First-principles data

compound  system  method  remark  result
otherwise hydrogen-terminated Si(001) 2x1 surface with rebonded SB-type steps  reaction SiH2Cl2(g) → SiH2Cl* + Cl* (dissociative adsorption) at the two atoms of the upper terrace's last dimer (bare Si and bare Si), 4.73 nm² supercell  transition-state theory on HSE06-D3(BJ)//r²SCAN+rVV10 with a CCSD(T) cluster correction  r2SCAN+rVV10 missed its lab check on barriers  common logarithm of the rate constant in s⁻¹ for the adsorbed reactant to cross the barrier at 800 °C 10.5
(001)-(2×1) surface of Ge, clean away from the reaction site  reaction H* + H* → H2(g) (recombinative desorption) at neighbouring atoms of two dimers in one row (Ge-H and Si-H), 2.56 nm² supercell  transition-state theory on HSE06-D3(BJ)//r²SCAN+rVV10  r2SCAN+rVV10 missed its lab check on barriers  decadic logarithm of the kinetic constant for passing over the barrier, k in s⁻¹, at 300 °C -1.9; decadic logarithm of the kinetic constant for passing over the barrier, k in s⁻¹, at 400 °C 0.4; decadic logarithm of the kinetic constant for passing over the barrier, k in s⁻¹, at 500 °C 2.0